{"formula": "(010) Al6 Ir5 Rh1 surface", "sg": "Cmmm", "case": "6.3 Å thin film", "xc": "BLYP", "theoretical band gap [eV]": 0.00}